- ZnTaN2 (space group No. 156): r2SCAN meta-GGA mean atomic volume 11.3 Å3/atom